Computed values

We ran r2SCAN+rVV10 on Pb4MnSe5 in No. 166 and found that its energy of formation is -0.68 eV per atom.